First-principles data

Al$_2$In$_2$ScN$_5$ (space group R3m), R3m atomic arrangement with 10% mixed pairs by HSE06 (remark: doubtful: it includes the strain energy of another functional's geometry) -> total energy minus that of the R3m configuration in which 20% of pairs are unlike -4.161 meV/atom
MgBe2Zn2S5 (space group R3m), R3m order with 40% unlike pairs by r2SCAN -> total energy minus that of the R3m configuration in which 20% of pairs are unlike -2.843 meV/atom
Pb$_4$SSe$_2$Te (space group R$\bar{3}$m), R3m atomic arrangement with 40% mixed pairs by GAM (remark: doubtful: it includes the strain energy of another functional's geometry) -> total energy minus that of the R3m configuration in which 20% of pairs are unlike -0.297 meV/atom
Hg$_2$CdMgSe$_4$ (space group R3m), R3m atomic arrangement with 30% mixed pairs by SevenNet-0+D3(BJ) (machine-learned potential) -> total energy minus that of the R3m configuration in which 20% of pairs are unlike 3.475 meV/atom
ZnHgMg$_2$S$_4$ (space group R3m), R3m atomic arrangement with 30% mixed pairs by r2SCAN -> total energy minus that of the R3m configuration in which 20% of pairs are unlike 0.365 meV/atom
Zn$_2$HgCd$_2$Te$_5$ (space group R3m), R3m atomic arrangement with 10% mixed pairs by PBEsol -> total energy minus that of the R3m configuration in which 20% of pairs are unlike -0.276 meV/atom
Al$_5$N$_2$PAs$_2$ (space group R3m), R3m atomic arrangement with 10% mixed pairs by r2SCAN -> total energy minus that of the R3m configuration in which 20% of pairs are unlike -0.880 meV/atom
Ge$_4$S$_2$SeTe (space group R3m), R3m atomic arrangement with 40% mixed pairs by PET-MAD-S 1.6 (machine-learned potential) -> total energy minus that of the R3m configuration in which 20% of pairs are unlike 1.894 meV/atom
ordered GeS0.25Se0.25Te0.5 (space group R3m, #160), R3m order with 10% unlike pairs by PBEsol -> total energy minus that of the R3m configuration in which 20% of pairs are unlike 1.247 meV/atom